- β-NiLaSb3: r2SCAN enthalpy of formation -0.72 eV per atom